Simulation summary

When a neutral Ni-on-Ag antisite (site 7 of 8) in NiAg8In5 (space group Pm) (28-atom cell) is calculated with DFT (r2SCAN), the mean outward NN displacement Δr around the defect is -0.059 Å and the maximum change in position of a host atom is 0.151 Å. When a Pt(V) center in paramontroseite O2V (1 in 8) is calculated with DFT (PBEsol), the substitution energy is 5.81 eV. We ran r²SCAN+D3(BJ)-ATM on the tetragonal N4Nb2TaTi (110) surface (space group P4mm) (10.8 Å film) (remark: doubtful) and found that its electron work function is 2.87 eV. We ran HSEsol on the (11-20) surface of KZnSb (space group P-6m2) (9.0 Å film) and found that its ionisation energy is 3.93 eV. When a V(Nb) (q = 0) center in triclinic BaNb2O8Sn (space group P-1) (36-atom cell, from the pure elements) is calculated with DFT (r2SCAN), the ΔE_f is 13.44 eV. We ran r²SCAN+rVV10 on the trigonal Cu5Ni (10-10) surface (space group P-3m1) (4.3 Å film) and found that its electron work function is 4.66 eV. When a 2D sheet of Hf3Se10TiZr is calculated with hybrid DFT (HSE06), the E_vac − E_CBM is 5.06 eV. We ran HSEsol on NbW3 (space group P42/mmc) and found that its near-Fermi-level density of states (DOS, window half-width ≈ 0.4 eV) is 0.527 states/eV per atom. We ran DFT (PBEsol) on the (11-20) surface of TaNiGa (space group P-6m2) (6.2 Å film) and found that its surface energy σ is 2.39 J/m2. We ran DFT (r2SCAN) on a Sn(As) center (site 3 of 5) in monoclinic As5Ga6P (space group Pm) (1 in 10) (remark: doubtful: the moment doesn't fit the electron count, so bands are partly filled on this k-mesh) and found that its calculated HOMO-LUMO energy gap ΔE_HL is 0.000 eV. We ran DFT (r2SCAN) on rhombohedral CoGaMo4SSe7 (space group R3m) and found that its total magnetic moment per atom is 0.14 Bohr magnetons per atom. We ran WC on the tetragonal Al4InPSb4 (100) surface (space group I-4) (19.2 Å film) (remark: doubtful: it includes the strain energy of another functional's geometry) and found that its surface energy σ is 0.94 J/m2.